Simulation summary

| formula | space group | system | functional | remark | ionization potential (IP) [eV] |
|---|---|---|---|---|---|
| Fe2O3 | - | (100) film, about 10 Å thick, with Al for the outermost Fe | HSE06 | - | 6.15 |
| LaYS3 | P21/m | (001) surface, 15.6 Å film | r2SCAN+SOC | - | 6.03 |
| KCrOsO6 | P312 | (11-20) facet, thickness t = 7.6 Å | r²SCAN | not the ground state | 5.94 |
| Mo2SSe2Te | Cm | sheet, 3 layers | r2SCAN+D3(BJ) | doubtful | 4.46 |